Computed values

[DFT (r2SCAN)] Lu2Mo4O15 (lutetium molybdenum oxide) (No. 14) (remark: without LO-TO splitting): highest Γ-point phonon frequency = 988 1/cm
[HSE06 + spin-orbit coupling] Cs3CdCl5 (I4/mcm), holes (remark: The holes are so heavy that they may hop rather than move in bands, which the calculation assumes): thermopower S with 1e+18 carriers/cm³ at 900 K = 807 μV/K, thermopower S with 1e+19 carriers/cm³ at 900 K = 608 μV/K, thermopower S with 1e+20 carriers/cm³ at 900 K = 409 μV/K, thermopower S with 1e+21 carriers/cm³ at 900 K = 207 μV/K
[DFT (r2SCAN)] rhombohedral EuOF: Eu RMS displacement per axis at 298 K = 0.062 Å, O RMS displacement per axis at 298 K = 0.076 Å, F RMS displacement per axis at 298 K = 0.088 Å
[r²SCAN+rVV10] Ba2N2I (No. 15): barium phonon band centre = 95 1/cm, nitrogen phonon band centre = 463 1/cm, iodine phonon band centre = 75 1/cm
[DFT (r2SCAN)] BaCaTi2O6 (barium calcium titanium oxide) (No. 38) (remark: signs depend on the cell's orientation): linear EO (Pockels) coefficient r42 = -16.6 pm/V, linear EO (Pockels) coefficient r51 = -16.5 pm/V, linear EO (Pockels) coefficient r23 = -6.78 pm/V, linear EO (Pockels) coefficient r13 = -6.58 pm/V, linear EO (Pockels) coefficient r33 = -2.88 pm/V
[r²SCAN + spin-orbit coupling] AuIrSe2 (gold iridium selenide) (No. 166), p-type carriers (remark: The undoped crystal's own electrons and holes change the coefficient by 10 μV/K or more up to 10¹⁸ per cm³ at 600 K and up to 10¹⁹ at 900 K, and the second set's often at heavier doping and lower temperature too. Those values, of which some even have their sign reversed, hang on the gap, and on giving electrons and holes the same relaxation time. r2SCAN usually makes a gap too narrow. HSE06 gives these bands a gap of 1.40 eV): thermopower S with 1e+18 carriers/cm³ at 600 K = 644 μV/K, thermopower S with 1e+19 carriers/cm³ at 600 K = 492 μV/K, thermopower S with 1e+20 carriers/cm³ at 600 K = 294 μV/K, thermopower S with 1e+21 carriers/cm³ at 600 K = 107 μV/K
[r²SCAN+U] BiCoTeO6 (No. 163), for T = 300 K: frequency at 50% cumulative lattice thermal conductivity = 70 1/cm, frequency at 90% cumulative lattice thermal conductivity = 286 1/cm
[r²SCAN + spin-orbit coupling] ordered ZnTe0.5Se0.5 (No. 8): σ/τ in the direction of maximum conductivity at zero doping and T = 900 K = 0.00047 ×10¹⁸ per Ω m s, σ_2/τ (undoped, 900 K) = 0.00040 ×10¹⁸ per Ω m s, undoped electrical conductivity normalised by relaxation time τ (third principal axis, 900 K) = 0.00036 ×10¹⁸ per Ω m s
[r²SCAN+U] sarcopside-type Ni3(PO4)2: nickel phonon band centre = 216 1/cm, phosphorus phonon band centre = 636 1/cm, oxygen phonon band centre = 529 1/cm
[hybrid DFT (HSE06)] SrLaAuTe2Se (No. 63): electronic dielectric constant = 8.18, refractive index = 2.86, linear birefringence = 0.027, sub-bandgap reflectance = 0.232, electronic part of the polarisability (α_el) = 30.2 Å³ per formula unit
[DFT (r2SCAN)] PrNi2B2C (I4/mmm): heat of formation = -0.47 eV/atom
[DFT (r2SCAN)] Ca2(PO4)Cl (Pbcm), at 300 K: a-axis lattice thermal conductivity = 2.2 W/m·K, κ_lat (b axis) = 3.9 W/m·K, lattice thermal conductivity κ_l in the c direction = 2.4 W/m·K